DFT results

According to mBEEF, Lu substituting for Sn (10-fold site) in Pt2Sn3 (space group P63/mmc) (4.17% Lu) has a density of states within about 0.4 eV of the Fermi level of 0.303 states/eV per atom.